{"formula": "Ag₆F₁₂La", "sg": "R3̄", "xc": "r²SCAN", "mean atomic volume [Å^3/atom]": 15.8}
{"formula": "BrClEu₄N₂", "sg": "P6̄m2", "xc": "r²SCAN", "mean atomic volume [Å^3/atom]": 21.7}
{"formula": "Y5Ru4Zn", "sg": "P4/mmm", "xc": "r²SCAN", "mean atomic volume [Å^3/atom]": 20.2}
{"formula": "CaRh₆Sb₃Si", "sg": "P6̄m2", "xc": "r²SCAN", "mean atomic volume [Å^3/atom]": 17.1}